First-principles data

crystal	space group	functional	result
As₄CuMgSi₂	I4̄	r²SCAN	electron occupation of the 3d subshell per copper atom 9.7; centre of gravity of the occupied Cu 3d states with respect to the Fermi energy -2.50 eV; electron occupation of the 3p subshell per silicon atom 2.4; electron occupation of the 4s subshell per arsenic atom 1.6; centre of gravity of the occupied As 4s states with respect to the Fermi energy -10.79 eV; electron occupation of the 4p subshell per arsenic atom 3.9
ScCuAgGa	F-43m	r²SCAN	electron occupation of the 4s subshell per gallium atom 1.3; centre of gravity of the occupied Ga 4s states with respect to the Fermi energy -6.89 eV; electron occupation of the 4p subshell per gallium atom 2.9; centre of gravity of the occupied Ga 4p states with respect to the Fermi energy -2.91 eV
Ba₂Bi₂Mn₂O	P6₃/mmc	r²SCAN+rVV10	electron occupation of the 6p subshell per bismuth atom 4.6; centroid of the occupied Bi 6p PDOS (E_VBM = 0) -1.50 eV; electron occupation of the 2p subshell per oxygen atom 5.2; centroid of the occupied O 2p PDOS (E_VBM = 0) -4.04 eV
ordered TiPdSn₀.₅Ge₀.₅	Pm	r²SCAN	electron occupation of the 5p subshell per tin atom 3.1; centroid of the occupied Sn 5p PDOS (E_VBM = 0) -2.60 eV; electron occupation of the 4s subshell per germanium atom 1.5; centroid of the occupied Ge 4s PDOS (E_VBM = 0) -8.62 eV; electron occupation of the 4p subshell per germanium atom 3.2; centroid of the occupied Ge 4p PDOS (E_VBM = 0) -2.67 eV
InLa₂Sb	Cmcm	r²SCAN+rVV10	electron occupation of the 5d subshell per lanthanum atom 2.0; electron occupation of the 4f subshell per lanthanum atom 0.1; centre of gravity of the occupied La 4f states with respect to the Fermi energy -1.33 eV; electron occupation of the 5s subshell per indium atom 1.1; centre of gravity of the occupied In 5s states with respect to the Fermi energy -5.13 eV; electron occupation of the 5p subshell per indium atom 2.3
C₅H₁₆N₂O₁₀Te₂V₂	P1̄	r²SCAN+U+rVV10	electron occupation of the 2p subshell per nitrogen atom 4.0; centroid of the occupied N 2p PDOS (E_VBM = 0) -6.81 eV; electron occupation of the 1s subshell per hydrogen atom 0.6; centroid of the occupied H 1s PDOS (E_VBM = 0) -5.16 eV; electron occupation of the 3d subshell per vanadium atom 2.9; centroid of the occupied V 3d PDOS (E_VBM = 0) -2.98 eV
GeInSr	C2/m	r²SCAN	electron occupation of the 5s subshell per indium atom 1.2; centre of gravity of the occupied In 5s states with respect to the Fermi energy -5.97 eV; electron occupation of the 5p subshell per indium atom 2.1; centre of gravity of the occupied In 5p states with respect to the Fermi energy -3.54 eV; electron occupation of the 4s subshell per germanium atom 1.5; centre of gravity of the occupied Ge 4s states with respect to the Fermi energy -8.41 eV
ZrO2	Pnma	r²SCAN	electron occupation of the 4d subshell per zirconium atom 1.7; centroid of the occupied Zr 4d PDOS (E_VBM = 0) -3.09 eV; electron occupation of the 2p subshell per oxygen atom 4.9; centroid of the occupied O 2p PDOS (E_VBM = 0) -2.11 eV
BeSe₄SnTl₂	I4̄	r²SCAN+rVV10	electron occupation of the 4p subshell per selenium atom 4.5; centroid of the occupied Se 4p PDOS (E_VBM = 0) -2.41 eV
CrNO₅Ta₂	Pmn2₁	r²SCAN+U	electron occupation of the 3d subshell per chromium atom 4.1; centroid of the occupied Cr 3d PDOS (E_VBM = 0) -2.29 eV; electron occupation of the 5d subshell per tantalum atom 2.3; centroid of the occupied Ta 5d PDOS (E_VBM = 0) -4.42 eV; electron occupation of the 2p subshell per oxygen atom 4.9; centroid of the occupied O 2p PDOS (E_VBM = 0) -3.63 eV
LiBr·2H₂O	P2₁/c	r²SCAN+rVV10	electron occupation of the 2p subshell per oxygen atom 5.0; centroid of the occupied O 2p PDOS (E_VBM = 0) -4.34 eV; electron occupation of the 1s subshell per hydrogen atom 0.4; centroid of the occupied H 1s PDOS (E_VBM = 0) -6.95 eV; electron occupation of the 4p subshell per bromine atom 5.6; centroid of the occupied Br 4p PDOS (E_VBM = 0) -0.61 eV
LaRh2In5	Immm	r²SCAN	electron occupation of the 5d subshell per lanthanum atom 1.9; centre of gravity of the occupied La 5d states with respect to the Fermi energy -2.04 eV; electron occupation of the 4f subshell per lanthanum atom 0.2; centre of gravity of the occupied La 4f states with respect to the Fermi energy -1.24 eV; electron occupation of the 4d subshell per rhodium atom 8.5; centre of gravity of the occupied Rh 4d states with respect to the Fermi energy -2.24 eV